Calculated properties

* KLuSnO4 (space group Pnma, #62), H_i: a hydrogen-like model (on r²SCAN+rVV10's band mass) (remark: a hydrogen-like estimate) depth of the hydrogen interstitial donor level below the conduction band edge 0.05 eV, ionisation energy of the defect's deepest level with respect to the closer band edge 0.05 eV